formula	symmetry	case	method	result
1T-ZrS2	P-3m1	-	r2SCAN+rVV10	average on-site harmonic force constant for zirconium 175 N/m; average on-site harmonic force constant for sulfur 128 N/m
NbS4	C2/c	-	r2SCAN and r2SCAN+rVV10	optical dielectric constant 7.03; ionic part of the relative permittivity 0.43; refractive index 2.65; birefringence Δn 1.034; sub-bandgap reflectance 0.205; electronic part of the polarisability (α<sub>el</sub>) 17.9 Å³ per formula unit
Ca2ZrTiO6	P21/c	electrons	HSE06 + SOC	S (600 K, doping 1e+18 cm⁻³) -715 μV/K; S (600 K, doping 1e+19 cm⁻³) -518 μV/K; S (600 K, doping 1e+20 cm⁻³) -329 μV/K; S (600 K, doping 1e+21 cm⁻³) -161 μV/K
BaMg3TiN4	Cm	-	r²SCAN	vibrational Helmholtz energy A<sub>vib</sub> at 50 K 68 meV atom⁻¹; vibrational Helmholtz energy A<sub>vib</sub> at 100 K 66 meV atom⁻¹; vibrational Helmholtz energy A<sub>vib</sub> at 200 K 58 meV atom⁻¹; vibrational Helmholtz energy A<sub>vib</sub> at 298 K 43 meV atom⁻¹; vibrational Helmholtz energy A<sub>vib</sub> at 600 K -39 meV atom⁻¹; vibrational Helmholtz energy A<sub>vib</sub> at 1000 K -204 meV atom⁻¹